First-principles data

## Ag₃PtAu₄Al₈ (space group P1)
PET-OMat-S (machine-learned potential) results
remark: doubtful: the cell and its end members may not have kept one structure
energy of mixing from AgAuAl2 and PtAuAl2 in the P-1 structure: -1.804 meV/atom